Compound & System & Method & Remark & E$_{seg}$ at the most stable site vs. the same site type in bulk NiSi (negative if bound) [eV] \\
\hline
Mn_Ni substitutional defect at the (011) twin boundary of MnP-type NiSi & solute coverage of 1.51 nm⁻² & RPBE & not checked against measurements & -0.08 \\